Formula & Space group & Case & Functional & Result \\
\hline
intermetallic MnCo$_3$Al$_2$ & P4/mmm, #123 & substitutional germanium on the aluminum site, 1 in 8 & r²SCAN & substitution energy 0.60 eV \\
magnesium cadmium zinc oxide (Mg$_2$CdZnO$_4$) & P3m1, #156 & - & GGA-PBEsol & energy of formation -1.92 eV/atom \\
perovskite LaNiO$_3$ & R-3c, #167 & - & PBEsol+DMFT & largest lasting moment of a d shell in the paramagnet 0.532 μB; largest instantaneous moment of a d shell 1.341 μB \\
barium tungsten nitride (BaWN$_3$) & P1, #1 & - & HSE & computed widest gap near the Fermi level 1.775 eV; computed gap between filled and empty levels 1.775 eV \\